B4P3As (space group P3m1), neutral P-on-B antisite (site 1 of 4), 32-atom cell / DFT (r2SCAN) / calculated HOMO-LUMO gap: 0.000 eV
wolframite-type magnesium molybdate, Hf on the Mg site, 1 of 4 replaced / DSH / calculated HOMO-LUMO gap: 2.154 eV / net magnetic moment of the simulation cell (spin only): 2 μ_B / largest atomic spin magnetic moment: 0.612 μ_B